According to HSE06-D3(BJ)//r²SCAN+rVV10 with a ωB97M-V cluster correction, the reaction O-Pd(acac)* + N2H4 → O-Pd(NHNH2)* + Hacac (co-reactant's ligand exchange; following O-H* + Pd(acac)2 → O-Pd(acac)* + Hacac; the grafted Pd is bonded to one O and one OH of the surface) on α-cristobalite SiO$_2$(101) at a hydroxyl coverage of 4.9 nm⁻² (one OH per silanol Si) (A$_{cell}$ = 1.63 nm²) (remark: r2SCAN+rVV10 missed its lab check on barriers; a barrierless path may exist) has a ΔE‡ relative to the adsorbed reactants of 1.68 eV, an E(TS) − E(separated reactants) of 0.02 eV and an E(TS) − E(adsorbed products) of 0.01 eV.